Task: estimate the CCSD(T) embedded in RPA+ result for F migration by the interstitial mechanism in InGaAs2 (ordered zinc-blende, charge -1) (remark: The lowest form's or the saddle's largest moves, in the smaller cell and then in HSE06, add up to over 0.8 Å, so HSE06's value is less sure; The program warned of gap_may_close; The region's orbitals weren't clearly set apart from the rest in both structures, so the two regions may not be alike; not checked against measurements).
Answer: E_mig (within the (0 0 1) plane) 0.68 eV

Task: estimate the r2SCAN meta-GGA result for Au migration by the interstitial mechanism in In2O3 (Ia-3) (bixbyite, charge +3).
Answer: migration barrier in all three dimensions 1.44 eV

Q: What does CCSD(T) embedded in RPA+ give for zinc interstitial migration in anatase TiO₂ (2+ charge state) (remark: this method missed its lab check)?
A: The migration energy for three-dimensional diffusion is 0.68 eV.

Task: estimate the HSE06 hybrid DFT result for sulfur interstitial migration in 3C-SiC (neutral charge state) (remark: r2SCAN's barrier changed by +0.32 eV from the smaller supercell to the larger, so it may not be converged in the cell's size; this method missed its lab check).
Answer: migration energy for three-dimensional diffusion 1.38 eV